Calculated properties

Ce2Ge5Pd3 (Ibam, #72) / r2SCAN / average Bader volume per Ce atom: 21.0 Å3 / average Bader volume per Pd atom: 19.6 Å3 / average Bader volume per Ge atom: 18.2 Å3
Ir9Nb2Rh (P4/mmm, #123) / r2SCAN / DOS at the Fermi level: 0.73 per eV per atom